When an O atom (bonded to 3 In and 1 Ga; to 4 In and 1 Ga without the defect; 3.21 Å from the defect) at an O vacancy holding two H (charge 0; as two H on metals; the missing O was bonded to 4 In; nearest metals In at 2.1 Å, In at 2.2 Å, In at 2.6 Å, In at 2.6 Å and In at 3.5 Å) in a-InGaO (In:Ga = 2:1) is calculated with r2SCAN (remark: not checked against measurements; a learned potential made the glass; with the core hole its sign may differ), the initial-state ΔBE(O 1s) vs. the O mean in the defect-free film is -0.29 eV and the initial-state O 1s core-level binding energy shift relative to the same atom in the defect-free structure is -0.26 eV.
We ran r2SCAN on an O atom (bonded to 1 In and 2 Ga; 3.09 Å from the defect) at an O vacancy holding one H (charge +1; as H on metal; the missing O was bonded to 3 In and 1 Ga; nearest metals In at 2.1 Å, In at 2.2 Å, Ga at 2.3 Å, In at 2.3 Å and Ga at 3.3 Å) in amorphous InGaZnO₄ (remark: not checked against measurements; a learned potential made the glass; without the cell's charged background, about 0.2 eV higher per unit of positive charge; with the core hole its sign may differ) and found that its initial-state ΔBE(O 1s) vs. the O mean in the defect-free film is 0.36 eV and its initial-state O 1s core-level binding energy shift relative to the same atom in the defect-free structure is 0.11 eV.
When an O atom (bonded to 1 In, 1 Ga and 2 Zn; 2.90 Å from the defect) at interstitial H (charge -1; as H on metal; nearest metals Zn at 1.7 Å, In at 1.9 Å, In at 2.6 Å, Zn at 2.7 Å and In at 3.0 Å) in amorphous In-Ga-Zn oxide (In:Ga:Zn = 2:1:1) is calculated with r2SCAN (remark: not checked against measurements; a learned potential made the glass; usually not the lowest form at this charge; without the cell's charged background, about 0.2 eV higher per unit of positive charge; with the core hole its sign may differ), the initial-state ΔBE(O 1s) vs. the O mean in the defect-free film is 0.24 eV and the initial-state O 1s core-level binding energy shift relative to the same atom in the defect-free structure is -0.01 eV.
When an O atom (bonded to 2 In, 1 Ga and 1 Zn; 2.86 Å from the defect) at an O vacancy (charge 0; the missing O was bonded to 1 Ga and 2 Zn; nearest metals Ga at 1.5 Å, Zn at 1.6 Å, Zn at 1.7 Å, Zn at 3.2 Å and Ga at 3.3 Å) in amorphous multicomponent oxide with In, Ga and Zn cations in a mole ratio of 1:1:2 is calculated with r2SCAN (remark: not checked against measurements; a learned potential made the glass; with the core hole its sign may differ), the initial-state ΔBE(O 1s) vs. the O mean in the defect-free film is -0.04 eV and the initial-state O 1s core-level binding energy shift relative to the same atom in the defect-free structure is -0.04 eV.
When an O atom (bonded to 3 In; to 3 In and 1 Zn without the defect; 3.00 Å from the defect) at an O vacancy (charge 0; the missing O was bonded to 3 In; nearest metals In at 1.3 Å, In at 1.9 Å, In at 2.5 Å, In at 3.6 Å and In at 3.6 Å) in amorphous multicomponent oxide with In, Ga and Zn cations in a mole ratio of 10:1:1 is calculated with r2SCAN (remark: not checked against measurements; a learned potential made the glass; includes a lasting rearrangement of the glass; with the core hole its sign may differ), the initial-state ΔBE(O 1s) vs. the O mean in the defect-free film is -0.41 eV and the initial-state O 1s core-level binding energy shift relative to the same atom in the defect-free structure is -0.12 eV.
We ran r2SCAN on an O atom (bonded to 3 In and 1 Ga; 3.93 Å from the defect) at an O vacancy holding one H (charge -1; as H on metal; the missing O was bonded to 1 In and 2 Ga; nearest metals Ga at 1.9 Å, Ga at 2.0 Å, In at 2.2 Å, In at 3.1 Å and Ga at 3.2 Å) in amorphous In-Ga oxide (In:Ga = 1:1) (remark: not checked against measurements; a learned potential made the glass; it may ionize in a larger cell; metals trap two of the electrons, and in HSE06 such forms are almost never as stable as charge +1; without the cell's charged background, about 0.2 eV higher per unit of positive charge; with the core hole its sign may differ) and found that its initial-state ΔBE(O 1s) vs. the O mean in the defect-free film is 0.16 eV and its initial-state O 1s core-level binding energy shift relative to the same atom in the defect-free structure is -0.01 eV.
We ran r2SCAN on an O atom (bonded to 1 In and 2 Ga; 3.10 Å from the defect) at an O vacancy (charge 0; the missing O was bonded to 1 In, 1 Ga and 1 Zn; nearest metals Ga at 1.4 Å, Zn at 1.6 Å, In at 2.4 Å, Ga at 3.1 Å and In at 3.4 Å) in amorphous multicomponent oxide with In, Ga and Zn cations in a mole ratio of 1:3:2 (remark: not checked against measurements; a learned potential made the glass; with the core hole its sign may differ) and found that its initial-state ΔBE(O 1s) vs. the O mean in the defect-free film is 0.07 eV and its initial-state O 1s core-level binding energy shift relative to the same atom in the defect-free structure is -0.36 eV.
When an O atom (bonded to 3 In and 1 Zn; 3.05 Å from the defect) at interstitial H (charge -1; as H on metal; nearest metals Zn at 1.7 Å, In at 1.9 Å, Ga at 2.4 Å, Zn at 3.2 Å and In at 3.3 Å) in amorphous multicomponent oxide with In, Ga and Zn cations in a mole ratio of 3:1:2 is calculated with r2SCAN (remark: not checked against measurements; a learned potential made the glass; usually not the lowest form at this charge; without the cell's charged background, about 0.2 eV higher per unit of positive charge; with the core hole its sign may differ), the initial-state ΔBE(O 1s) vs. the O mean in the defect-free film is -0.09 eV and the initial-state O 1s core-level binding energy shift relative to the same atom in the defect-free structure is -0.19 eV.
When an O atom (bonded to 1 In and 3 Zn; 2.46 Å from the defect) at an O vacancy holding two H (charge +2; as one H on metal and a hydroxyl; the missing O was bonded to 3 In; nearest metals In at 2.1 Å, In at 2.5 Å, Zn at 2.8 Å, In at 2.9 Å and Zn at 3.4 Å) in amorphous In-Ga-Zn oxide (In:Ga:Zn = 4:2:3) is calculated with r2SCAN (remark: not checked against measurements; a learned potential made the glass; without the cell's charged background, about 0.2 eV higher per unit of positive charge; with the core hole its sign may differ), the initial-state ΔBE(O 1s) vs. the O mean in the defect-free film is 0.43 eV and the initial-state O 1s core-level binding energy shift relative to the same atom in the defect-free structure is -0.10 eV.
We ran r2SCAN on an O atom (bonded to 3 In and 1 Zn; 3.18 Å from the defect) at an O vacancy holding one H (charge +1; as H on metal; the missing O was bonded to 4 In; nearest metals In at 2.0 Å, In at 2.3 Å, In at 2.6 Å, In at 2.6 Å and In at 3.5 Å) in amorphous In-Ga-Zn oxide (In:Ga:Zn = 4:1:1) (remark: not checked against measurements; a learned potential made the glass; without the cell's charged background, about 0.2 eV higher per unit of positive charge; with the core hole its sign may differ) and found that its initial-state ΔBE(O 1s) vs. the O mean in the defect-free film is 0.23 eV and its initial-state O 1s core-level binding energy shift relative to the same atom in the defect-free structure is 0.10 eV.
When an O atom (neighbours Zn at 1.88 Å (which has 4 O), Zn at 1.91 Å (4 O), In at 2.07 Å (5 O); 3.73 Å from the defect) at an O vacancy (charge 0; the missing O was bonded to 3 In; nearest metals In at 2.0 Å, Zn at 2.2 Å, In at 2.4 Å, In at 2.5 Å and In at 2.9 Å) in amorphous multicomponent oxide with In, Ga and Zn cations in a mole ratio of 5:1:3 is calculated with r2SCAN (remark: not checked against measurements; a learned potential made the glass; the structure isn't a minimum in HSE06; it may ionize in a larger cell; with the core hole its sign may differ), the initial-state ΔBE(O 1s) vs. the O mean in the defect-free film is -1.01 eV and the initial-state O 1s core-level binding energy shift relative to the same atom in the defect-free structure is -0.74 eV.
We ran r2SCAN on an O atom (bonded to 1 In, 1 Ga and 2 Zn; 2.98 Å from the defect) at an O vacancy holding one H (charge +1; as H on metal; the missing O was bonded to 1 In, 1 Ga and 2 Zn; nearest metals Zn at 1.9 Å, In at 2.0 Å, Ga at 2.9 Å, Zn at 3.5 Å and Zn at 3.6 Å) in amorphous multicomponent oxide with In, Ga and Zn cations in a mole ratio of 5:1:6 (remark: not checked against measurements; a learned potential made the glass; includes a lasting rearrangement of the glass; without the cell's charged background, about 0.2 eV higher per unit of positive charge; with the core hole its sign may differ) and found that its initial-state ΔBE(O 1s) vs. the O mean in the defect-free film is 0.11 eV and its initial-state O 1s core-level binding energy shift relative to the same atom in the defect-free structure is 0.03 eV.